* orthorhombic ordered Sn0.5Ge0.5O2 (Pnc2, orthorhombic), +3% (001) biaxial strain: PET-MAD-S 1.6+D3(BJ) (machine-learned potential) atomic volume 10.8 A^3/atom
* cubic perovskite TlNiF3: PBE theoretical bandgap energy 1.27 eV
* orthorhombic ordered LiCl0.8Br0.2 (Immm, orthorhombic), under 5 GPa: PBEsol lattice parameter a 3.494 Å, cell parameter along the b axis 4.949 Å, length of lattice vector c 17.47 Å, calculated density 2.819 g/cc, average distance from each atom to its closest neighbor 2.433 Å, shortest bond length from Br to its first coordination sphere 2.474 Å
* trigonal ordered WS1.5Se0.5 (P3m1, trigonal): GFN1-xTB (tight binding) (remark: doubtful: it relaxed to a cell whose proportions differ from the given one's by over 8%) theoretical bandgap energy 1.57 eV
* tetragonal MoSiC2 (P-4m2, tetragonal), biaxially strained by +3% in the (001) plane, cell otherwise fixed: WC electronic DOS in a window of about ±0.2 eV centered on the Fermi energy 0.673 states/eV per atom, average vF 3.891 10⁵ m/s
* SnGeBi4Te8 (C2/m): PBE atomic volume 32.7 A^3/atom
* Al2PAs (R3m): PBEsol theoretical bandgap energy 1.21 eV
* tetragonal SnGe2O3 (P4/mmm, tetragonal): SevenNet-0 (machine-learned potential) (remark: doubtful: it relaxed to a cell whose proportions differ from the given one's by over 8%) E_f -0.80 eV per atom